Simulation summary

We ran PBE0-D3(BJ) on the gas-phase reaction PtF2 → PtF + F (remark: spin-orbit coupling is treated only roughly) and found that its Pt-F bond distance to the departing ligand in the reactant complex is 1.821 Å, its sum of Wiberg-Mayer bond orders to the leaving ligand is 0.79, its k_rel (relaxed force constant) of the bond undergoing dissociation is 520 N/m, its Bader fragment charge of the leaving ligand before dissociation is -0.53 e and its electronic dissociation energy to unrelaxed fragments is 436 kJ mol⁻¹.